Computed values

crystal & space group & system & method & result \\
\hline
MgO$_{4}$Sn$_{3}$ & Amm2 & +4.5% shear, axes [010] and [100] & optB88-vdW & E$_{strain}$ 9.275 meV atom⁻¹; tangential stress 3.651 GPa \\
β-strontium cyanamide & R-3m & +1.8% shear, axes [11-20] and [0001] & DFT (PBEsol) & E$_{strain}$ 0.095 meV atom⁻¹; tangential stress 0.101 GPa \\
IGZO & R3m & +4.5% shear, axes [0001] and [11-20] & r2SCAN meta-GGA & E$_{strain}$ 4.794 meV atom⁻¹; tangential stress 2.864 GPa \\
GaAl2N3 & P63mc & -1% biaxial strain in the (0001) plane & SCAN+rVV10 & E$_{strain}$ 4.245 meV atom⁻¹; direction-averaged in-plane stress σ$_{ip}$ (positive for tension) -5.358 GPa \\
zinc-blende boron phosphide & F-43m & under biaxial strain of -3.6% in the (111) plane & PBEsol+D3(BJ) & E$_{strain}$ 47.95 meV atom⁻¹; direction-averaged in-plane stress σ$_{ip}$ (positive for tension) -19.57 GPa \\
V8Au & I4/mmm & -2% biaxial strain in the (001) plane & PET-OMat-S (machine-learned potential) & E$_{strain}$ 8.344 meV atom⁻¹; direction-averaged in-plane stress σ$_{ip}$ (positive for tension) -4.933 GPa \\
As$_{3}$Nb$_{3}$PSb$_{2}$Ta$_{3}$ & C2 & under biaxial strain of -1.5% in the (001) plane & HSE06 hybrid DFT & E$_{strain}$ 10.69 meV atom⁻¹; direction-averaged in-plane stress σ$_{ip}$ (positive for tension) -6.497 GPa \\
N$_{3}$WY & R3c & ε_[11-20] = -3%, uniaxial & PET-OMat-S+D3(BJ) (machine-learned potential) & E$_{strain}$ 7.161 meV atom⁻¹; uniaxial tensile stress (negative in compression) -6.480 GPa \\
wurtzite-derived zinc silicon nitride & - & +5.4% shear, axes [001] and [100] & vdW-DF-cx & E$_{strain}$ 8.485 meV atom⁻¹; tangential stress 4.858 GPa \\
Cd$_{2}$CuInSe$_{4}$ & Cm & ε$_{biax}$ = +2% in the (010) plane, all other strains zero & r2SCAN meta-GGA & E$_{strain}$ 7.854 meV atom⁻¹; direction-averaged in-plane stress σ$_{ip}$ (positive for tension) 2.246 GPa \\
beta-gallium(III) nitride & - & ε_[111] = +2.25%, uniaxial & DFT (PBEsol) & E$_{strain}$ 6.237 meV atom⁻¹; uniaxial tensile stress (negative in compression) 7.892 GPa \\
InLaSi$_{2}$ & P-3m1 & under biaxial strain of -4.5% in the (11-20) plane & PET-OMAD-S (machine-learned potential) & E$_{strain}$ 31.33 meV atom⁻¹; direction-averaged in-plane stress σ$_{ip}$ (positive for tension) -5.447 GPa \\
Al$_{5}$N$_{6}$Sc & P-4m2 & under biaxial strain of -1.6% in the (110) plane & r2SCAN meta-GGA & E$_{strain}$ 5.013 meV atom⁻¹; direction-averaged in-plane stress σ$_{ip}$ (positive for tension) -4.489 GPa \\
wurtzite MgSe & P63mc & +0.75% uniaxial strain along [1-100] & DFT (PBEsol) & E$_{strain}$ 0.181 meV atom⁻¹; uniaxial tensile stress (negative in compression) 0.308 GPa \\
In$_{7}$Sn$_{2}$ & P-31m & under biaxial strain of -0.8% in the (11-20) plane & HSE06 hybrid DFT & E$_{strain}$ 0.644 meV atom⁻¹; direction-averaged in-plane stress σ$_{ip}$ (positive for tension) -0.574 GPa \\
Be$_{2}$Cd$_{2}$S$_{3}$Se & R3m & uniaxial [1-100] strain of -1.5%, laterally clamped & r2SCAN+rVV10 & E$_{strain}$ 1.444 meV atom⁻¹; uniaxial tensile stress (negative in compression) -1.550 GPa \\